First-principles data

1. C24H22O4 (P-1): r2SCAN+rVV10 shear modulus G 5.8 GPa, E 15.3 GPa, negative ratio of transverse to axial strain 0.33, mass per unit volume 1.43 g/cm^3, B 11.9 GPa, universal anisotropic index 14
2. B2 Co7 Sc3 (R-3m): r²SCAN shear modulus G 69.3 GPa, E 182 GPa, negative ratio of transverse to axial strain 0.31, mass per unit volume 6.58 g/cm^3, B 163 GPa, universal anisotropic index 0.18
3. Ca1 Ir1 La2 Sr1 (P4/mmm): r²SCAN shear modulus G 20.2 GPa, E 51.8 GPa, negative ratio of transverse to axial strain 0.28, mass per unit volume 5.22 g/cm^3, B 38.0 GPa, universal anisotropic index 0.43
4. Cs1 Pr1 Te3 Zn1 (Cmcm): r2SCAN+rVV10 shear modulus G 11.8 GPa, E 29.9 GPa, negative ratio of transverse to axial strain 0.26, mass per unit volume 5.33 g/cm^3, B 19.6 GPa, universal anisotropic index 2.7 [observed: density 5.379 g/cm³ (orthorhombic, 153 K, calculated from X-ray cell)]
5. In1 Ni4 Sc5 (P4/mmm): r²SCAN shear modulus G 46.5 GPa, E 121 GPa, negative ratio of transverse to axial strain 0.30, mass per unit volume 5.63 g/cm^3, B 102 GPa, universal anisotropic index 0.06
6. Ag2Au2Bi (C2/m): r²SCAN shear modulus G 13.6 GPa, E 38.9 GPa, negative ratio of transverse to axial strain 0.43, mass per unit volume 13.7 g/cm^3, B 95.5 GPa, universal anisotropic index 1.1
7. Ga1 Hf6 Sn1 (Pm-3): r²SCAN shear modulus G 60.0 GPa, E 153 GPa, negative ratio of transverse to axial strain 0.28, mass per unit volume 12.5 g/cm^3, B 116 GPa, universal anisotropic index 0.53
8. Mn1 Pd12 V3 (P4/mmm): r²SCAN shear modulus G 73.7 GPa, E 194 GPa, negative ratio of transverse to axial strain 0.32, mass per unit volume 10.5 g/cm^3, B 176 GPa, universal anisotropic index 0.90
9. Sn1 Sr1 (Cmcm): r²SCAN shear modulus G 23.5 GPa, E 57.8 GPa, negative ratio of transverse to axial strain 0.23, mass per unit volume 4.91 g/cm^3, B 36.1 GPa, universal anisotropic index 0.27 [observed: density 5.02 g/cm³ (CrB type, X-ray diffraction)]
10. C18H30Ag6N4O18S2 (P-1): r2SCAN+rVV10 shear modulus G 8.8 GPa, E 23.7 GPa, negative ratio of transverse to axial strain 0.34, mass per unit volume 2.91 g/cm^3, B 22.4 GPa, universal anisotropic index 4.9
11. Mo1 Ti4 (I4/m): r²SCAN shear modulus G 41.3 GPa, E 111 GPa, negative ratio of transverse to axial strain 0.35, mass per unit volume 5.66 g/cm^3, B 121 GPa, universal anisotropic index 0.40
12. TbPdSb2 (P4/nmm): r²SCAN shear modulus G 30.7 GPa, E 81.1 GPa, negative ratio of transverse to axial strain 0.32, mass per unit volume 8.99 g/cm^3, B 75.1 GPa, universal anisotropic index 0.06
13. Y4MgIn3 (I4/mmm): r²SCAN shear modulus G 28.8 GPa, E 74.1 GPa, negative ratio of transverse to axial strain 0.29, mass per unit volume 5.67 g/cm^3, B 58.3 GPa, universal anisotropic index 4.3
14. Mg3RuAg2In3 (P-62m): r²SCAN shear modulus G 31.2 GPa, E 82.5 GPa, negative ratio of transverse to axial strain 0.32, mass per unit volume 6.96 g/cm^3, B 75.9 GPa, universal anisotropic index 0.12
15. Ba1 Pt1 Zn1 (P-6m2): r²SCAN shear modulus G 22.3 GPa, E 59.4 GPa, negative ratio of transverse to axial strain 0.33, mass per unit volume 8.45 g/cm^3, B 56.5 GPa, universal anisotropic index 0.31
16. Mn3 V1 Zr2 (P63/mmc): r²SCAN shear modulus G 62.4 GPa, E 148 GPa, negative ratio of transverse to axial strain 0.18, mass per unit volume 6.65 g/cm^3, B 76.5 GPa, universal anisotropic index 0.42
17. Ba1 O5 Pt1 Y2 (P4/mbm): r²SCAN shear modulus G 66.9 GPa, E 175 GPa, negative ratio of transverse to axial strain 0.31, mass per unit volume 7.78 g/cm^3, B 149 GPa, universal anisotropic index 0.32
18. As1 Na1 Pb1 (P63mc): r2SCAN+rVV10 shear modulus G 14.1 GPa, E 35.9 GPa, negative ratio of transverse to axial strain 0.27, mass per unit volume 6.05 g/cm^3, B 23.3 GPa, universal anisotropic index 1.9
19. Pd2PtAu (R-3m): r²SCAN shear modulus G 49.6 GPa, E 137 GPa, negative ratio of transverse to axial strain 0.38, mass per unit volume 16.1 g/cm^3, B 193 GPa, universal anisotropic index 0.84
20. Mo1 O4 W1 (Cmmm): r2SCAN+U shear modulus G 99.5 GPa, E 261 GPa, negative ratio of transverse to axial strain 0.31, mass per unit volume 8.08 g/cm^3, B 229 GPa, universal anisotropic index 2.9
21. VCr5 (Cmmm): r²SCAN shear modulus G 97.7 GPa, E 229 GPa, negative ratio of transverse to axial strain 0.17, mass per unit volume 6.65 g/cm^3, B 116 GPa, universal anisotropic index 0.28
22. Au1 Cu3 Ge4 Sr2 (P-4m2): r²SCAN shear modulus G 36.0 GPa, E 93.9 GPa, negative ratio of transverse to axial strain 0.30, mass per unit volume 7.41 g/cm^3, B 79.8 GPa, universal anisotropic index 0.15
23. Co1 Ga5 La1 (P4/mmm): r²SCAN shear modulus G 56.0 GPa, E 138 GPa, negative ratio of transverse to axial strain 0.23, mass per unit volume 7.01 g/cm^3, B 85.0 GPa, universal anisotropic index 0.04
24. La2 Mg1 Sb4 (P-4m2): r2SCAN+rVV10 shear modulus G 30.1 GPa, E 76.4 GPa, negative ratio of transverse to axial strain 0.27, mass per unit volume 6.13 g/cm^3, B 53.2 GPa, universal anisotropic index 0.50
25. Al3 Ga1 Ni4 (R3): r²SCAN shear modulus G 85.9 GPa, E 220 GPa, negative ratio of transverse to axial strain 0.28, mass per unit volume 6.65 g/cm^3, B 170 GPa, universal anisotropic index 0.09
26. CsCl-type LuPd (Pm-3m): r²SCAN shear modulus G 39.5 GPa, E 106 GPa, negative ratio of transverse to axial strain 0.34, mass per unit volume 11.7 g/cm^3, B 110 GPa, universal anisotropic index 0.01
27. Al1 Ge6 Y2 (C2/m): r²SCAN shear modulus G 41.5 GPa, E 107 GPa, negative ratio of transverse to axial strain 0.28, mass per unit volume 5.84 g/cm^3, B 81.8 GPa, universal anisotropic index 0.78
28. Ag12 In3 Mg1 (P4/mmm): r²SCAN shear modulus G 23.9 GPa, E 65.9 GPa, negative ratio of transverse to axial strain 0.38, mass per unit volume 9.52 g/cm^3, B 91.5 GPa, universal anisotropic index 3.3
29. B4 Eu2 Rh5 (Fmmm): r²SCAN shear modulus G 92.9 GPa, E 237 GPa, negative ratio of transverse to axial strain 0.28, mass per unit volume 9.33 g/cm^3, B 174 GPa, universal anisotropic index 0.19
30. La10 Sn3 Te3 (P-62m): r²SCAN shear modulus G 28.0 GPa, E 71.2 GPa, negative ratio of transverse to axial strain 0.27, mass per unit volume 6.61 g/cm^3, B 51.9 GPa, universal anisotropic index 0.07
31. trigonal K3NaCr2O8: r²SCAN shear modulus G 19.8 GPa, E 49.8 GPa, negative ratio of transverse to axial strain 0.26, mass per unit volume 2.82 g/cm^3, B 34.6 GPa, universal anisotropic index 0.64 [observed: density 2.767 g/cm³ (hexagonal)]
32. O7 Rb2 Sr1 Ta2 (I4/mmm): r²SCAN shear modulus G 53.6 GPa, E 136 GPa, negative ratio of transverse to axial strain 0.27, mass per unit volume 6.74 g/cm^3, B 87.0 GPa, universal anisotropic index 2.7